First-principles data

According to RPBE//rev-vdW-DF2, Al(N(CH3)2)(hfac) adsorbed on Al/Cu-terminated η2-CuAl(001) (axes b < c < a) (hfac: hexafluoroacetylacetonate) (remark: the same calculation in rev-vdW-DF2 missed its lab check) has a formation energy referenced to solid Al and gaseous CH<sub>4</sub>, NH<sub>3</sub>, H<sub>2</sub>O, HF and H<sub>2</sub> of 10.91 eV.
At the r2SCAN+rVV10//rev-vdW-DF2 level, the reaction HCl* → Cl* + H* on Ru/Si-terminated CsCl-type RuSi(110) precovered with 3.1 Cl per nm² (0.97 nm² of surface per periodic cell) (remark: the same calculation in rev-vdW-DF2 missed its lab check on clean surfaces' barriers; any barrier to entering the layer is left out) shows an E<sub>TS</sub> relative to the gas-phase reactant of -0.23 eV.
At the PBEsol level, In-doped wurtzite Zn<sub>0.67</sub>Mg<sub>0.33</sub>O with In on 4.17% of cation sites and charge-compensating vacancies on 2.08% of cation sites (zero pressure, one Zn<sub>29</sub>Mg<sub>16</sub>In<sub>2</sub>O<sub>48</sub> SQS) (remark: the same calculation in r2SCAN+rVV10 missed its lab check) shows a basal-plane high-frequency permittivity ε<sub>∞</sub>,11, 3 ∥ c of 4.14 and an ε<sub>∞</sub>,∥ of 4.22.
At the DD-RSH-CAM level, substitutional silver on the magnesium site (AgMg) in rutile MgF<sub>2</sub> (P4<sub>2</sub>/mnm) (remark: this charge state isn't settled) shows a nearest-neighbor Ag-F distance (charge state 0) of 2.05 Å, a displacement of Ag from the lattice site in charge state 0 of 0.00 Å, a nearest-neighbor Ag-F distance (charge state -1) of 2.26 Å, a displacement of Ag from the lattice site in charge state -1 of 0.02 Å, a nearest-neighbor Ag-F distance (charge state -3) of 2.45 Å and a displacement of Ag from the lattice site in charge state -3 of 1.34 Å.
At the RPBE//rev-vdW-DF2 level, an adlayer of NH<sub>2</sub> on the Al-terminated (100) surface of NiAl (1.0 nm² of surface per periodic cell) (remark: not checked against measurements; at best metastable in rev-vdW-DF2; a forced packing, past saturation) shows a mean reaction energy per adsorbate for forming the adlayer from NH<sub>3</sub>(g) and H<sub>2</sub>(g), at 14.1 nm⁻² of -0.08 eV.
At the collision-limit rate theory on ωB97M-V//ωB97X-D3(BJ) level, the gas-phase protolysis Sn(NH2)3Cl + NH3 → Sn(NH2)4 + HCl (remark: this method missed its lab check on rates; no saddle was found, and the real rate may be far lower) shows a log₁₀ of an upper limit to the reaction efficiency per collision at 100 °C in the high-pressure limit of -13.8, a log₁₀ of an upper limit to the reaction efficiency per collision at 200 °C in the high-pressure limit of -11.0, a log₁₀ of an upper limit to the reaction efficiency per collision at 300 °C in the high-pressure limit of -9.2 and a log₁₀ of an upper limit to the reaction efficiency per collision at 400 °C in the high-pressure limit of -7.8.
At the PBEsol level, the band of the symmetric Mo-N stretch of N bonded to C and three Mo (mixed with the motion of the slab's own bonds; one mode per cell) at the reacting site after the step NMe2* → NMe* + CH3* (earlier: NMe2 is adsorbed alone) on pristine Mo(110) (cell covering 1.1 square nanometres) (remark: such values missed their lab check in r2SCAN+rVV10; the product may have lower forms) shows a harmonic wavenumber of 411 cm-1.
At the B2GP-PLYP-D3(BJ)//ωB97X-D3(BJ) level, the gas-phase dissociative electron attachment e⁻ + GaMe3(thf) → GaMe2(thf) + CH3⁻ (thf: tetrahydrofuran) (remark: not checked against measurements) shows a thermodynamic threshold energy at 0 K of 3.40 eV.
At the r2SCAN+rVV10//rev-vdW-DF2 level, the reaction AlH3(N(CH3)3)* → AlH2(N(CH3)3)* + H* on Ir(111) precovered with 1.9 hfac per nm² (1.61 nm² cell, hfac: hexafluoroacetylacetonate) (remark: the same calculation in rev-vdW-DF2 missed its lab check on clean surfaces' barriers) shows an E<sub>TS</sub> relative to the gas-phase reactant of -5.54 eV.
According to ωB97X-D3(BJ), the RuF₅·(CH₃)₃CNH₂ adduct preceding gas-phase protolysis to Ru((CH₃)₃CNH)F₄ and HF (spin-3/2 state) has an entropy change from the isolated reactants at 298 K and 1 bar of -185.8 J/(mol K), a sum of Hirshfeld charges on the atoms of the first reactant of -0.33 e and a net spin population on the first reactant fragment of 3.00.
According to LAK on r2SCAN geometries, an In atom (bonded to 6 O at 2.10 to 2.36 Å) (the 2nd highest in coupling of 3 such) in amorphous In-Ga mixed oxide with a molar In-to-Ga ratio of 3:1 (no defects, quench #8) (remark: such values missed their lab check, which had only other elements; a learned potential made the glass) has a ¹¹⁵In quadrupolar coupling constant C_Q of -178 MHz.
According to PBE0-D3(BJ) on r2SCAN+rVV10 geometries, the reaction Ge-Ge + H2 → Ge-H + H-Ge of one molecule with one Ge-Ge bond in amorphous GeSe (at one 2.55 Å bond picked as typical, with the attacked Ge bonded to 2 Se and 2 Ge, and the leaving Ge to 3 Se and 1 Ge at angles of 105°, 115° and 132° to the bond) (remark: the same calculation in r2SCAN+rVV10 missed its lab check on reaction energies; a learned potential made the glass; includes a lasting rearrangement of the glass) has an E(product) − E(empty glass) − E(free molecule) of 0.43 eV.